r2SCAN meta-GGA predicts that Mo2Ge3 in No. 12 has a ⟨d⟩ from the Mo site to its 12 NNs of 2.831 Å.
r2SCAN meta-GGA predicts that Mo3Ag4Cu in No. 10 has a ⟨d⟩ from the Mo site to its 12 NNs of 2.849 Å.